Relaxed structures from a DFT study of S on As's site next to a vacancy of Ga in GaAs (F-43m)

They can include metastable forms, forms that only their symmetry keeps from distorting, and reference structures, such as a clean host or a free molecule. Many lattices were held, and may come from another functional. Learned potentials proposed many of the starting structures, and made any amorphous part.

A supercell with the defect (107 As, 107 Ga and 1 S atoms), relaxed in HSE06:
215
Lattice="0 0 -17.0037 17.0042 0 0 0 -17.0043 0" pbc="T T T"
Ga 8.495 -8.495 -17.001
Ga 5.645 -5.634 -17
Ga 14.181 -2.838 -17
Ga 0.001 -5.649 -16.932
As 1.405 -15.598 -15.616
As 7.079 -15.589 -15.594
As 12.772 -15.604 -15.589
As 4.249 -12.751 -15.594
As 9.918 -12.756 -15.587
As 15.588 -12.757 -15.59
As 1.414 -9.92 -15.587
As 7.069 -9.905 -15.586
As 12.753 -9.92 -15.585
As 4.213 -7.051 -15.59
As 9.919 -7.083 -15.587
As 15.579 -7.091 -15.563
As 12.753 -4.251 -15.587
As 7.089 -4.249 -15.589
As 4.254 -1.413 -15.643
As 9.92 -1.417 -15.591
As 15.642 -1.442 -15.616
S 1.376 -4.306 -15.532
Ga 0.004 -14.182 -14.186
Ga 5.66 -14.174 -14.18
Ga 11.343 -14.183 -14.177
Ga 2.832 -11.339 -14.173
Ga 8.492 -11.334 -14.174
Ga 14.167 -11.347 -14.173
Ga 5.645 -8.48 -14.172
Ga 11.329 -8.507 -14.17
Ga 16.993 -8.521 -14.161
Ga 2.754 -5.665 -14.173
Ga 8.503 -5.667 -14.171
Ga 14.15 -5.678 -14.16
Ga 0.002 -2.906 -14.19
Ga 5.642 -2.836 -14.208
Ga 11.336 -2.835 -14.173
Ga 2.815 -0.02 -14.222
Ga 8.496 -0.005 -14.18
Ga 14.206 -0.029 -14.188
As 4.245 -15.609 -12.777
As 9.916 -15.594 -12.76
As 15.593 -15.596 -12.764
As 1.414 -12.76 -12.761
As 7.078 -12.757 -12.758
As 12.751 -12.761 -12.754
As 4.245 -9.915 -12.757
As 9.911 -9.922 -12.753
As 7.078 -7.08 -12.757
As 9.917 -4.25 -12.755
As 4.215 -4.248 -12.788
As 1.42 -1.455 -12.794
As 7.069 -1.42 -12.769
As 12.762 -1.42 -12.763
As 15.577 -9.933 -12.746
As 1.391 -7.099 -12.74
As 12.74 -7.095 -12.744
As 15.579 -4.275 -12.747
Ga 5.645 -5.665 -11.359
Ga 0.002 -0.024 -11.363
Ga 2.827 -14.183 -11.349
Ga 8.501 -14.173 -11.342
Ga 14.173 -14.18 -11.341
Ga -0.001 -11.347 -11.334
Ga 5.663 -11.336 -11.341
Ga 11.333 -11.34 -11.338
Ga 2.833 -8.506 -11.332
Ga 8.494 -8.501 -11.337
Ga 14.165 -8.508 -11.33
Ga 11.329 -5.668 -11.331
Ga 16.993 -5.677 -11.317
Ga 2.831 -2.835 -11.339
Ga 8.494 -2.837 -11.344
Ga 14.171 -2.834 -11.337
Ga 5.661 -0.004 -11.346
Ga 11.341 -0.004 -11.345
As 1.413 -15.603 -9.935
As 7.081 -15.589 -9.928
As 12.754 -15.592 -9.921
As 4.246 -12.757 -9.929
As 9.916 -12.755 -9.921
As 15.586 -12.761 -9.918
As 1.413 -9.922 -9.917
As 7.079 -9.919 -9.92
As 12.748 -9.923 -9.915
As 4.246 -7.081 -9.923
As 9.911 -7.085 -9.916
As 15.577 -7.092 -9.906
As 1.414 -4.251 -9.919
As 7.07 -4.253 -9.933
As 12.753 -4.254 -9.918
As 4.247 -1.418 -9.923
As 9.919 -1.42 -9.927
As 15.591 -1.421 -9.924
Ga 0.002 -14.181 -8.505
Ga 5.665 -14.169 -8.508
Ga 11.338 -14.172 -8.505
Ga 2.828 -11.34 -8.498
Ga 8.5 -11.335 -8.503
Ga 14.171 -11.339 -8.499
Ga -0.001 -8.504 -8.492
Ga 5.663 -8.497 -8.503
Ga 11.333 -8.5 -8.498
Ga 2.832 -5.665 -8.5
Ga 8.492 -5.663 -8.504
Ga 14.167 -5.665 -8.492
Ga 0.003 -2.831 -8.497
Ga 5.667 -2.833 -8.505
Ga 11.341 -2.831 -8.498
Ga 2.83 -0.003 -8.502
Ga 8.504 0 -8.509
Ga 14.175 -0.002 -8.503
As 4.248 -15.583 -7.092
As 9.921 -15.587 -7.088
As 15.59 -15.592 -7.083
As 1.416 -12.759 -7.079
As 7.083 -12.75 -7.088
As 12.753 -12.755 -7.084
As 4.246 -9.909 -7.082
As 9.916 -9.918 -7.083
As 15.586 -9.92 -7.077
As 1.415 -7.077 -7.078
As 7.078 -7.08 -7.081
As 12.75 -7.084 -7.077
As 9.918 -4.251 -7.083
As 4.248 -4.245 -7.089
As 15.588 -4.247 -7.081
As 1.417 -1.416 -7.08
As 7.084 -1.413 -7.09
As 12.768 -1.422 -7.077
Ga 5.664 -16.999 -5.672
Ga 11.346 -17.002 -5.672
Ga 2.832 -14.182 -5.657
Ga 8.504 -14.167 -5.671
Ga 14.175 -14.171 -5.668
Ga 0.002 -11.334 -5.658
Ga 5.665 -11.331 -5.67
Ga 11.338 -11.334 -5.667
Ga 2.827 -8.49 -5.655
Ga 8.501 -8.496 -5.666
Ga 14.173 -8.498 -5.658
Ga 0.004 -5.652 -5.656
Ga 5.66 -5.658 -5.664
Ga 11.343 -5.661 -5.655
Ga 2.842 -2.828 -5.659
Ga 8.503 -2.824 -5.669
Ga 0.002 0 -5.652
Ga 14.195 -2.828 -5.643
As 7.087 -15.58 -4.258
As 4.249 -12.747 -4.255
As 9.922 -12.749 -4.251
As 4.239 -1.384 -4.254
As 9.929 -1.414 -4.256
As 1.427 -15.603 -4.236
As 12.762 -15.589 -4.25
As 15.592 -12.756 -4.246
As 1.413 -9.903 -4.234
As 7.082 -9.911 -4.25
As 12.754 -9.916 -4.246
As 4.245 -7.061 -4.232
As 9.917 -7.079 -4.246
As 15.593 -7.074 -4.243
As 1.405 -4.221 -4.24
As 7.08 -4.244 -4.25
As 12.771 -4.249 -4.235
As 15.623 -1.428 -4.216
Ga 8.515 -16.993 -2.846
Ga 0.002 -14.186 -2.834
Ga 5.664 -14.165 -2.84
Ga 11.346 -14.166 -2.837
Ga 2.83 -11.336 -2.831
Ga 8.504 -11.33 -2.834
Ga 14.175 -11.336 -2.832
Ga 0.002 -8.475 -2.81
Ga 5.661 -8.493 -2.83
Ga 11.341 -8.494 -2.83
Ga 8.496 -5.658 -2.829
Ga 14.206 -5.65 -2.805
Ga 2.814 -5.618 -2.815
Ga 5.66 -2.792 -2.848
Ga 11.344 -2.83 -2.831
Ga 2.764 -0.066 -2.767
Ga 14.19 0.001 -2.835
Ga 0.111 -2.746 -2.737
As 4.239 -15.583 -1.449
As 9.929 -15.583 -1.42
As 15.623 -15.622 -1.407
As 1.417 -12.758 -1.418
As 12.767 -12.761 -1.412
As 7.085 -12.748 -1.421
As 4.247 -9.915 -1.416
As 9.92 -9.913 -1.415
As 15.591 -9.915 -1.413
As 7.071 -7.07 -1.414
As 12.763 -7.074 -1.414
As 1.42 -7.045 -1.38
As 4.261 -4.203 -1.424
As 9.92 -4.247 -1.418
As 15.642 -4.223 -1.391
As 7.098 -1.402 -1.433
As 12.765 -1.417 -1.417
As 1.673 -1.603 -1.228
Ga 0.11 -0.095 -0.089
Ga 5.658 -16.991 -0.042
Ga 2.842 -14.179 -0.006
Ga 8.503 -14.169 -0.01
Ga 14.194 -14.195 -0.007
Ga 0.003 -11.341 -0.003
Ga 5.667 -11.333 -0.002
Ga 11.341 -11.34 -0.004
Ga 2.831 -8.5 0.001
Ga 14.17 -8.501 0
Ga 11.336 -5.665 0.001
Ga 8.5 -2.827 -0.008
Ga 11.344 -0.003 -0.005
